NiSi2 (331) surface (space group Fm-3m), outer planes as cut: Si/Si/Ni/Si at depths of 0.0/0.6/0.9/1.2 Å by rev-vdW-DF2 (remark: not checked against measurements) => work function 5.0 eV; vs lab value: NiSi2 (Fm-3m): work function 5.03 eV
O vacancy with 2 added H atoms near the amorphous HfO2/amorphous InGaZn4O7 interface, 1.8 Å deep in a-HfO2, measured from interface 1 by HSE (remark: one site in one model; one charge is only metastable; the passivant doesn't stay bonded at the defect; this method missed its lab check) => transition level above valence band of amorphous InGaZn4O7 (+4/+2) 3.10 eV